Computed values

Crystal; Case; Theory; Remark; Change from the bulk in the spacing between cation layers 1 and 2 (counted from the polarization's positive face) [%]; Change from the bulk in the spacing between cation layers 2 and 3 (counted from the polarization's positive face) [%]; Change from the bulk in the spacing between cation layers 3 and 4 (counted from the polarization's positive face) [%]; Change from the bulk in the spacing between cation layers 4 and 5 (counted from the polarization's positive face) [%]; Change from the bulk in the spacing between cation layers 5 and 6 (counted from the polarization's positive face) [%]
a free-standing (011) film of 6 cation layers cut from polar orthorhombic (Pca21) ZrO2; polar axis c, bare; r2SCAN+rVV10; "this method missed its lab check; it may have no barrier to the lower form; only metastable"; -3.8; 2.8; -5.6; 11.8; -17.0